2H-MoTe2 (P63/mmc) substitutionally doped with titanium to 5.4×10²⁰ cm⁻³ (4.17% of the molybdenum sites), bulk layered crystal, periodic array of neutral dopants, at the undoped r2SCAN+rVV10 lattice, a competing form, site symmetry -6m2
functional: r2SCAN+rVV10
remark: not checked against measurements
energy difference from the preferred form (site symmetry mm2): 0.06 eV
average distance from Ti to its nearest neighbors: 2.746 Å
magnitude of the Ti off-centring from the lattice site: 0.00 Å
M_tot per dopant: 1.95 μ_B